Simulation summary

When the dissociation of AsHCl2 into AsCl2 and H in the gas phase is calculated with ωB97M-V//ωB97X-D3(BJ) (remark: not checked against measurements), the BDE(0 K) is 2.73 eV. When the gas-phase dissociation TeHEt → TeH + C2H5 is calculated with CCSD(T)//ωB97X-D3(BJ) (remark: not checked against measurements), the BDE(0 K) is 2.12 eV. We ran ωB97M-V//ωB97X-D3(BJ) on the dissociation of gaseous CuCl(PF3) into CuCl and PF3 (remark: not checked against measurements) and found that its BDE(0 K) is 1.45 eV. We ran ωB97M-V//ωB97X-D3(BJ) on the gas-phase dissociation Rh(EtCp)(cod) → Rh(cod) + EtCp (cod: 1,5-cyclooctadiene) (remark: not checked against measurements) and found that its BDE(0 K) is 3.95 eV. When the gas-phase dissociation HC3N → NCC + CH (parent molecule: cyanoacetylene) is calculated with r²SCAN-D4//ωB97X-D3(BJ) (remark: not checked against measurements), the BDE(0 K) is 9.28 eV. When the gas-phase dissociation MoCl5(SMe) → MoCl4(SMe) + Cl is calculated with r²SCAN-D4//ωB97X-D3(BJ) (remark: not checked against measurements), the BDE(0 K) is 1.24 eV. We ran CCSD(T)//ωB97X-D3(BJ) on the dissociation of HfH4 into HfH3 and H in the gas phase (remark: not checked against measurements) and found that its BDE(0 K) is 3.38 eV. When the gas-phase dissociation Sn(allyl) → Sn + allyl is calculated with ωB97M-V//ωB97X-D3(BJ) (remark: not checked against measurements; an atom's spin-orbit lowering may be too small), the BDE(0 K) is 2.00 eV. We ran PBE0-D3(BJ)//ωB97X-D3(BJ) on the dissociation of gaseous CoCl2(OH2) into CoCl2 and H2O (remark: not checked against measurements) and found that its BDE(0 K) is 0.69 eV. We ran B2GP-PLYP-D3(BJ)//ωB97X-D3(BJ) on the gas-phase dissociation ZnEt(OiPr) → ZnEt + OiPr (remark: not checked against measurements) and found that its BDE(0 K) is 3.80 eV. When the gas-phase dissociation MoCp(CO)2(NO) → MoCp(CO)2 + NO is calculated with r²SCAN-D4//ωB97X-D3(BJ) (remark: not checked against measurements), the BDE(0 K) is 3.78 eV. We ran r²SCAN-D4//ωB97X-D3(BJ) on the gas-phase dissociation MoO(NMe2)2 → Mo(NMe2)2 + O (remark: not checked against measurements) and found that its BDE(0 K) is 6.79 eV.